DFT results

With r2SCAN, we obtain for the Fe$_\text{C}$ defect in beta-silicon carbide (spin-1/2 defect with net charge +1, off-site Fe in a vacancy-interstitial-type geometry) a 3rd shortest Fe–C distance, counting neighbors of Fe and of its unrelaxed position of 2.30 Å, a longitudinal spring constant between iron and its 3rd nearest carbon atom among the neighbors of its relaxed and initial positions of 2.1 eV/Å², an iron–silicon separation for the 4th closest Si in the combined coordination environment of Fe and its unrelaxed site of 2.88 Å and a stretching constant k(Fe–Si) for the 4th nearest Si among atoms neighboring Fe or its starting site of -2.5 eV/Å².
With PBEsol, we obtain for the Fe$_\text{i}$ defect in cubic diamond (carbon) (defect charge +1, spin magnetic moment 1 μ$_{B}$) (remark: from a small supercell, whose images affect the defect strongly) a distance between Fe and its nearest C neighbour of 1.74 Å, a bond-stretching force constant k between Fe and its nearest C neighbor of 26.6 eV/Å², an iron–carbon separation for the 2nd to 3rd closest neighbouring carbon atoms of 1.75 Å, a Fe–C stretching force constant for the 2nd to 3rd nearest C atoms of 24.1 eV/Å², a d(Fe–C) for the 4th nearest C atom of 1.83 Å and a spring constant along the line from iron to the 4th closest carbon atom of 18.6 eV/Å².